r2SCAN meta-GGA run on Ag₂HgGeTe₂S₂ (C2) finished: mixing enthalpy with respect to I4̄ Ag₂HgGeTe₄ and I4̄ Ag₂HgGeS₄ = 26.64 meV atom⁻¹